Calculated properties

According to r2SCAN+U, the calcium magnesium vanadium oxide CaMg30VO32 [P4/mmm, tetragonal] (remark: without LO-TO splitting) has a highest zone-center phonon of 654 cm⁻¹.
At the DFT (r2SCAN) level, Ru2O3F3 [R-3, rhombohedral] (remark: without LO-TO splitting) shows a highest zone-center phonon of 786 cm⁻¹.
According to r2SCAN+U, NiCu2SiO5 [C2/m, monoclinic] (remark: without LO-TO splitting) has a highest zone-center phonon of 971 cm⁻¹.
At the r2SCAN+rVV10 level, SiTeS [P21/c, monoclinic] (remark: without LO-TO splitting) shows a highest zone-center phonon of 568 cm⁻¹.
At the DFT (r2SCAN) level, AlAg2BO4 [I-4, tetragonal] (remark: without LO-TO splitting) shows a highest zone-center phonon of 919 cm⁻¹.